With MS1, we obtain for CrTa4NbB6 (P2/m) (remark: doubtful: it includes the strain energy of another functional's geometry) a ΔH$_{f}$ of -0.4 eV atom⁻¹. With PBEsol+D3(BJ), we obtain for ordered In$_{0.25}$Al$_{0.125}$Ga$_{0.625}$P$_{0.75}$Sb$_{0.25}$ (Pm, #6) (remark: doubtful: it includes the strain energy of another functional's geometry) a ΔH$_{f}$ of -0.2 eV atom⁻¹. With r2SCAN-L, we obtain for GaNiIrAl (F$\bar{4}$3m, #216) a ΔH$_{f}$ of -0.6 eV atom⁻¹. Calculations on Au$_{2}$MgF$_{8}$ (I422, #97) with PET-MAD-S 1.6 (machine-learned potential) yield a ΔH$_{f}$ of -1.9 eV atom⁻¹. In the lab, Hf2Si (I4/mcm) shows a formation enthalpy of -190 kJ/mol (298 K). Calculations on Hf$_{2}$Si (dihafnium silicide) (P$\bar{6}$2m, #189) with r²SCAN yield a ΔH$_{f}$ of -0.7 eV atom⁻¹. With HSE06, we obtain for Ir$_{4}$Co$_{4}$W (Cm, #8) (remark: doubtful: it includes the strain energy of another functional's geometry) a ΔH$_{f}$ of -0.1 eV atom⁻¹. With r²SCAN, we obtain for NbMoSe4 (P-3m1) (remark: doubtful: it includes the strain energy of another functional's geometry) a ΔH$_{f}$ of -0.8 eV atom⁻¹. With MS1, we obtain for GaBa$_{2}$O$_{3}$Br (P4/nmm, #129) a ΔH$_{f}$ of -2.4 eV atom⁻¹. Calculations on Ru$_{4}$OsCrV$_{6}$ (Immm, #71) with PBEsol yield a ΔH$_{f}$ of -0.3 eV atom⁻¹. Calculations on Pt$_{2}$TiSe$_{5}$Te (P3m1, #156) with HSE06 (remark: doubtful: it includes the strain energy of another functional's geometry) yield a ΔH$_{f}$ of -0.6 eV atom⁻¹. Calculations on Ti$_{4}$C$_{5}$ (I4/m, #87) with N12 (remark: doubtful: it includes the strain energy of another functional's geometry) yield a ΔH$_{f}$ of 0.1 eV atom⁻¹. Calculations on Pt$_{2}$Si$_{3}$ (P$\bar{4}$c2, #116) with LAK (remark: doubtful: it includes the strain energy of another functional's geometry) yield a ΔH$_{f}$ of -0.1 eV atom⁻¹. With LDA, we obtain for Fe2CrCSn (P4/mmm) (remark: doubtful: it includes the strain energy of another functional's geometry) a ΔH$_{f}$ of 0.0 eV atom⁻¹. Calculations on Al$_{6}$Cu$_{3}$Ni$_{2}$Co (Pm, #6) with r²SCAN yield a ΔH$_{f}$ of -0.4 eV atom⁻¹. With PBEsol, we obtain for ordered Hf$_{2.5}$Ti$_{1.5}$Cr$_{3}$ (Pm, #6) a ΔH$_{f}$ of 0.1 eV atom⁻¹. Calculations on In$_{2}$Rh (Fm$\bar{3}$m, #225) with r²SCAN yield a ΔH$_{f}$ of -0.4 eV atom⁻¹. Calculations on Sn$_{2}$CdPb$_{5}$S$_{8}$ (Cm, #8) with PET-OMat-S (machine-learned potential) yield a ΔH$_{f}$ of -0.5 eV atom⁻¹. Calculations on Ge$_{5}$Si$_{4}$C (Imm2, #44) with optPBE-vdW (remark: doubtful: it includes the strain energy of another functional's geometry) yield a ΔH$_{f}$ of 0.2 eV atom⁻¹. With MACE-MPA-0 (machine-learned potential), we obtain for LaCuSn2 (Cmcm) a ΔH$_{f}$ of -0.5 eV atom⁻¹. With PET-OMat-S (machine-learned potential), we obtain for Zn$_{6}$Mo (Fm$\bar{3}$m, #225) a ΔH$_{f}$ of 0.0 eV atom⁻¹. With PBEsol, we obtain for Ga$_{3}$NbCr$_{4}$ (I4/mmm, #139) a ΔH$_{f}$ of 0.0 eV atom⁻¹. Calculations on VNbCu$_{6}$Te$_{8}$ (P$\bar{4}$m2, #115) with r²SCAN yield a ΔH$_{f}$ of -0.3 eV atom⁻¹. With r²SCAN, we obtain for PtHf$_{8}$ (I4/mmm, #139) a ΔH$_{f}$ of -0.1 eV atom⁻¹. With PBEsol, we obtain for AlAu$_{5}$ (P4/mmm, #123) a ΔH$_{f}$ of -0.2 eV atom⁻¹.